When Ba2ZrTiO6 [Fm-3m] (-1.5% uniaxial strain along [111], other dimensions held) is calculated with rigid-ion Morse (force field), the total energy per atom referenced to zero strain is 3.057 meV/atom and the tension-positive uniaxial stress is -4.824 GPa.

We ran DFT (PBEsol) on Ba2 O6 Ta1 Ti1 [P4/mmm] (under biaxial strain of +0.5% in the (001) plane) and found that its cell volume per atom is 13.2 A^3/atom.

When MgSnSeTe [P-6m2] (at 1.5 GPa) is calculated with r²SCAN+rVV10, the cell volume per atom is 33.8 A^3/atom.

When ordered In$_{0.5}$Al$_{1.5}$O$_3$ [R$\bar{3}$] (cell parameters taken from GaAl$_3$O$_6$) is calculated with r2SCAN meta-GGA, the bulk modulus K is 269 GPa.

We ran revPBE+D3(BJ) on CdCu3O4 [Pm] (at 5 GPa) and found that its calculated band gap is 0.00 eV.

We ran PBE+D3(BJ) on Bi1 Sb1 Te2 [P3m1] (-1.2% uniaxial deformation along [1$\bar{1}$00]) and found that its total energy per atom referenced to zero strain is 0.642 meV/atom and its tension-positive uniaxial stress is -0.511 GPa.

When Ag5AsBr2 [R-3m] is calculated with DFT (PBEsol), the ρ is 7.230 g/cm3, the mean NN distance is 2.695 Å, the cell length a is 4.348 Å, the lattice constant c is 32.57 Å and the mean distance d$_{avg}$ of the 8 nearest atoms from the As site is 2.604 Å.

In experiments on Cd0.8Hg0.2S (phase not stated), the density is 5.492 g/cm³ (orthorhombic, X-ray density from lattice parameters). When ordered Cd$_{0.8}$Hg$_{0.2}$S [Imm2] is calculated with DFT (PBEsol), the cell length a is 4.129 Å, the b-axis length is 20.63 Å, the lattice constant c is 5.830 Å, the ρ is 5.422 g/cm3 and the mean NN distance is 2.524 Å.